We ran LC-ωPBE-D3(BJ)/SMD//B3LYP-D4 on OH⁻-induced splitting of SiH3-SnH3 (SiGeSn model cluster) at its Si–Sn bond under aqueous conditions (3 extra explicit H2O, [etchant] = 1 M, associative pathway) (remark: this method missed its lab check; a structure keeps a stray imaginary mode) and found that its relative Gibbs energy of the post-reaction complex (25 °C, separated reactants as zero) is -53.0 kJ/mol. When the aqueous cleavage of the Si-F bond of Si(OH)2F-F by acid hydrolysis with H3O⁺ (3 further explicit waters, etchant at 1 mol/L, associative path) is calculated with LC-ωPBE-D3(BJ)/SMD//B3LYP-D4 (remark: this method missed its lab check; probably too high, as the hydronium must stay beside the bond), the relative Gibbs energy of the post-reaction complex (25 °C, separated reactants as zero) is 60.5 kJ/mol. When the aqueous cleavage of the Si-Si bond of SiH3-SiH3 (a cluster model of silicon) by OH⁻ with N(CH3)4⁺ (1 M pre-complexed etchant, +3 explicit H2O, associative route) is calculated with ωB97M-V/SMD//B3LYP-D4 (remark: this method missed its lab check), the relative Gibbs energy of the post-reaction complex (25 °C, separated reactants as zero) is -81.6 kJ/mol. We ran ωB97M-V/SMD//B3LYP-D4 on H3O⁺-assisted cleavage of the Si–N bond by HF in water for the Si(OH)3-NHBH2 cluster model of SiBN (1 M pre-complexed etchant, +3 explicit H2O, associative route) (remark: this method missed its lab check) and found that its relative Gibbs energy of the post-reaction complex (25 °C, separated reactants as zero) is -46.4 kJ/mol. When the aqueous cleavage of the Si-N bond of Si(OH)3-NHSiH3 (a cluster model of silicon nitride) by water (helped by NH4⁺) (3 extra explicit H2O, [etchant] = 1 M, associative pathway) is calculated with LC-ωPBE-D3(BJ)/SMD//B3LYP-D4 (remark: this method missed its lab check), the relative Gibbs energy of the post-reaction complex (25 °C, separated reactants as zero) is -3.8 kJ/mol. When the aqueous cleavage of the Si-O bond of Si(OH)2-O in the ring Si(OH)2O(Si(OH)2O)3 (a cluster model of SiO2) by HF with H3O⁺ (1 M pre-complexed etchant, +3 explicit H2O, associative route) is calculated with ωB97M-V/C-PCM//B3LYP-D4 (remark: this method missed its lab check), the relative Gibbs energy of the post-reaction complex (25 °C, separated reactants as zero) is -7.1 kJ/mol. We ran PBE0-D3(BJ)/SMD//B3LYP-D4 on the wet-etch step in which H3PO4 in water breaks the Ta-O bond of the Ta2O5 cluster model TaO(OH)2-OTaO(OH)2 (3 extra explicit H2O, [etchant] = 1 M, incoming ligand coordinates to the metal first) (remark: this method missed its lab check; includes the metal's uptake of water; the metal may hold too few waters; forms with a further bridge, which can be much lower, were left out) and found that its relative Gibbs energy of the post-reaction complex (25 °C, separated reactants as zero) is -58.9 kJ/mol. When the aqueous cleavage of the Si-O bond of SiF2-O in the ring SiF2O(SiH2O)3 (a cluster model of SiO2) by water (helped by H3PO4) (3 extra explicit H2O, [etchant] = 1 M, associative pathway) is calculated with PBE0-D3(BJ)/SMD//B3LYP-D4 (remark: this method missed its lab check), the relative Gibbs energy of the post-reaction complex (25 °C, separated reactants as zero) is 22.4 kJ/mol. When the aqueous cleavage of the Ga-O bond of [Ga(OH)3-OSi(OH)3]⁻ (a cluster model of a silicate of Ga) by HF with H3O⁺ (3 further explicit waters, etchant at 1 mol/L, its parts already together, a path on which the metal first binds the new group) is calculated with r2SCAN-D4/SMD//B3LYP-D4 (remark: this method missed its lab check; includes the metal's uptake of water; the metal may hold too few waters; forms with a further bridge, which can be much lower, were left out), the relative Gibbs energy of the post-reaction complex (25 °C, separated reactants as zero) is -50.1 kJ/mol. We ran ωB97M-V/SMD//B3LYP-D4 on hydrolytic Si–O bond scission by water alone in aqueous Si(OH)3-OGa(OH)2(H2O) (a molecular model of gallium silicate) (associative reaction in pure water with 3 more waters included explicitly) (remark: this method missed its lab check; includes the metal's uptake of water; the metal may hold too few waters; forms with a further bridge, which can be much lower, were left out) and found that its relative Gibbs energy of the post-reaction complex (25 °C, separated reactants as zero) is 5.2 kJ/mol. When H3O⁺-assisted Si–N scission of Si(NHSiH3)(OSiH3)(OH)-NHSiH3 (SiON cluster model) by HF in water (1 M pre-complexed etchant, +3 explicit H2O, associative route) is calculated with ωB97M-V/C-PCM//B3LYP-D4 (remark: this method missed its lab check), the relative Gibbs energy of the post-reaction complex (25 °C, separated reactants as zero) is -80.5 kJ/mol. We ran LC-ωPBE-D3(BJ)/SMD//B3LYP-D4 on the aqueous cleavage of the Si-O bond of Si(OSiH3)3-OH (a cluster model of SiO2) by HF with H3PO4 (3 further explicit waters, etchant at 1 mol/L, its parts already together, associative path) (remark: this method missed its lab check) and found that its relative Gibbs energy of the post-reaction complex (25 °C, separated reactants as zero) is 24.1 kJ/mol. When the aqueous cleavage of the Si-O bond of Si(OH)2-O in the ring Si(OH)2O(Si(OH)2O)3 (a cluster model of SiO2) by water (associative reaction in pure water with 3 more waters included explicitly) is calculated with LC-ωPBE-D3(BJ)/SMD//B3LYP-D4 (remark: this method missed its lab check), the relative Gibbs energy of the post-reaction complex (25 °C, separated reactants as zero) is 6.3 kJ/mol. When the breaking of the Si-O bond of Si(OH)2-O by H3PO4 under aqueous conditions in strained SiO2 modeled as the cyclic cluster Si(OH)2O(SiH2O)2 (3 extra explicit H2O, [etchant] = 1 M, associative pathway) is calculated with LC-ωPBE-D3(BJ)/SMD//B3LYP-D4 (remark: this method missed its lab check), the relative Gibbs energy of the post-reaction complex (25 °C, separated reactants as zero) is 7.3 kJ/mol. We ran PBE0-D3(BJ)/SMD//B3LYP-D4 on the aqueous cleavage of the Si-O bond of Si(OSiH3)F2-OSiH3 (a cluster model of SiO2) by water (helped by H2PO4⁻) (3 further explicit waters, etchant at 1 mol/L, associative path) (remark: this method missed its lab check) and found that its relative Gibbs energy of the post-reaction complex (25 °C, separated reactants as zero) is 20.8 kJ/mol. When the breaking of the Hf-O bond by aqueous F⁻ in hafnium silicate modeled as the cluster Hf(OH)3-OSi(OH)3 (3 extra explicit H2O, [etchant] = 1 M, incoming ligand coordinates to the metal first) is calculated with ωB97M-V/C-PCM//B3LYP-D4 (remark: this method missed its lab check; includes the metal's uptake of water; the metal may hold too few waters; forms with a further bridge, which can be much lower, were left out), the relative Gibbs energy of the post-reaction complex (25 °C, separated reactants as zero) is -83.2 kJ/mol. We ran PBE0-D3(BJ)/SMD//B3LYP-D4 on the aqueous cleavage of the Ge-O bond of Ge(OH)3-OH by HF (3 further explicit waters, etchant at 1 mol/L, associative path) (remark: this method missed its lab check) and found that its relative Gibbs energy of the post-reaction complex (25 °C, separated reactants as zero) is 4.0 kJ/mol. We ran LC-ωPBE-D3(BJ)/SMD//B3LYP-D4 on Si–Si bond scission by NH2O⁻ in water for the silicon model cluster Si(SiH3)2(OH)–SiH3 (3 extra explicit H2O, [etchant] = 1 M, associative pathway) (remark: this method missed its lab check) and found that its relative Gibbs energy of the post-reaction complex (25 °C, separated reactants as zero) is -84.1 kJ/mol. We ran LC-ωPBE-D3(BJ)/SMD//B3LYP-D4 on the aqueous cleavage of the Ga-O bond of [Ga(OH)3-OSi(OH)3]⁻ (a cluster model of a silicate of Ga) by H2O2 (keeping its O-O bond) (3 extra explicit H2O, [etchant] = 1 M, incoming ligand coordinates to the metal first) (remark: this method missed its lab check; includes the metal's uptake of water; the metal may hold too few waters; forms with a further bridge, which can be much lower, were left out) and found that its relative Gibbs energy of the post-reaction complex (25 °C, separated reactants as zero) is 20.2 kJ/mol. We ran ωB97M-V/C-PCM//B3LYP-D4 on the wet-etch step in which HF in water breaks the Ga-Sb bond of the GaSb cluster model GaCl2(H2O)-SbH2 (3 extra explicit H2O, [etchant] = 1 M, incoming ligand coordinates to the metal first) (remark: this method missed its lab check; includes the metal's uptake of water; the metal may hold too few waters) and found that its relative Gibbs energy of the post-reaction complex (25 °C, separated reactants as zero) is -1.4 kJ/mol. When the tin silicate model compound Si(OH)3-OSn(OH)3 undergoing Si–O rupture through acidic hydrolysis with H3O⁺ in aqueous medium (3 extra explicit H2O, [etchant] = 1 M, associative pathway) is calculated with LC-ωPBE-D3(BJ)/SMD//B3LYP-D4 (remark: this method missed its lab check; includes the metal's uptake of water; the metal may hold too few waters; forms with a further bridge, which can be much lower, were left out), the relative Gibbs energy of the post-reaction complex (25 °C, separated reactants as zero) is -17.6 kJ/mol. We ran LC-ωPBE-D3(BJ)/SMD//B3LYP-D4 on aqueous Al-O scission with H2O2 as the etching species (no O-O cleavage, Al(OH)F(H2O)-OAl(OH)2(H2O) cluster for Al2O3) (3 extra explicit H2O, [etchant] = 1 M, incoming ligand coordinates to the metal first) (remark: this method missed its lab check; includes the metal's uptake of water; the metal may hold too few waters; forms with a further bridge, which can be much lower, were left out) and found that its relative Gibbs energy of the post-reaction complex (25 °C, separated reactants as zero) is 19.7 kJ/mol. We ran PBE0-D3(BJ)/SMD//B3LYP-D4 on rupture of the Ge–O bond of Ge(OH)3-OGe(OH)3 (a molecular model of GeO2) on attack by acetic acid in water (3 extra explicit H2O, [etchant] = 1 M, associative pathway) (remark: this method missed its lab check) and found that its relative Gibbs energy of the post-reaction complex (25 °C, separated reactants as zero) is 24.4 kJ/mol. We ran r2SCAN-D4/SMD//B3LYP-D4 on NH2O⁻-induced splitting of SiF3-OSi(OH)3 (SiO2 model cluster) at its Si–O bond under aqueous conditions (3 extra explicit H2O, [etchant] = 1 M, associative pathway) (remark: this method missed its lab check) and found that its relative Gibbs energy of the post-reaction complex (25 °C, separated reactants as zero) is -83.6 kJ/mol. We ran LC-ωPBE-D3(BJ)/SMD//B3LYP-D4 on the aqueous cleavage of the Si-Si bond of Si(OH)3-SiH3 (a cluster model of silicon) by F⁻ (no further explicit waters, etchant at 1 mol/L, associative path) (remark: this method missed its lab check; with so few waters the separated reactants lie too high, so the etchant seems too reactive) and found that its relative Gibbs energy of the post-reaction complex (25 °C, separated reactants as zero) is -122.8 kJ/mol. We ran ωB97M-V/C-PCM//B3LYP-D4 on the breaking of the Ga-O bond by aqueous F⁻ in gallium silicate modeled as the cluster Ga(OH)2(H2O)-OSi(OH)3 (3 extra explicit H2O, [etchant] = 1 M, incoming ligand coordinates to the metal first) (remark: this method missed its lab check; includes the metal's uptake of water; the metal may hold too few waters; forms with a further bridge, which can be much lower, were left out) and found that its relative Gibbs energy of the post-reaction complex (25 °C, separated reactants as zero) is -33.8 kJ/mol. We ran r2SCAN-D4/SMD//B3LYP-D4 on the wet-etch step in which HF in water breaks the Al-Sb bond of the AlSb cluster model Al(OH)2(H2O)-SbH2 (3 extra explicit H2O, [etchant] = 1 M, incoming ligand coordinates to the metal first) (remark: this method missed its lab check; includes the metal's uptake of water; the metal may hold too few waters) and found that its relative Gibbs energy of the post-reaction complex (25 °C, separated reactants as zero) is -118.2 kJ/mol. When H3O⁺-assisted cleavage of the V–O bond by HF in water for the VO(OH)2-OVO(OH)2 cluster model of V2O5 (pathway with the new ligand coordinating to the metal first, 3 additional explicit waters, preformed etchant complex at 1 mol/L) is calculated with PBE0-D3(BJ)/SMD//B3LYP-D4 (remark: this method missed its lab check; includes the metal's uptake of water; the metal may hold too few waters; forms with a further bridge, which can be much lower, were left out), the relative Gibbs energy of the post-reaction complex (25 °C, separated reactants as zero) is 19.5 kJ/mol. When HF2⁻-induced splitting of Ge(SiH3)(OH)2-SiH3 (SiGe model cluster) at its Ge–Si bond under aqueous conditions (3 extra explicit H2O, [etchant] = 1 M, associative pathway) is calculated with r2SCAN-D4/SMD//B3LYP-D4 (remark: this method missed its lab check), the relative Gibbs energy of the post-reaction complex (25 °C, separated reactants as zero) is -25.4 kJ/mol. We ran PBE0-D3(BJ)/SMD//B3LYP-D4 on the Zr(OH)3-NH2 + H3PO4 reaction in water (Zr–N cleavage, cluster model of an oxidized Zr nitride surface) (3 extra explicit H2O, [etchant] = 1 M, incoming ligand coordinates to the metal first) (remark: this method missed its lab check; includes the metal's uptake of water; the metal may hold too few waters) and found that its relative Gibbs energy of the post-reaction complex (25 °C, separated reactants as zero) is -152.0 kJ/mol. When the aqueous cleavage of the W-O bond of WO2(OH)-OWO2OH (a cluster model of WO3) by HF2⁻ with NH4⁺ (3 further explicit waters, etchant at 1 mol/L, its parts already together, a path on which the metal first binds the new group) is calculated with LC-ωPBE-D3(BJ)/SMD//B3LYP-D4 (remark: this method missed its lab check; includes the metal's uptake of water; the metal may hold too few waters; forms with a further bridge, which can be much lower, were left out), the relative Gibbs energy of the post-reaction complex (25 °C, separated reactants as zero) is -31.6 kJ/mol. We ran ωB97M-V/SMD//B3LYP-D4 on Si–N bond cleavage in Si(NH2)2(OH)-NHSiH3 (a silicon nitride cluster model) by HF2⁻ with NH4⁺ in aqueous solution (1 M pre-complexed etchant, +3 explicit H2O, associative route) (remark: this method missed its lab check) and found that its relative Gibbs energy of the post-reaction complex (25 °C, separated reactants as zero) is -54.7 kJ/mol.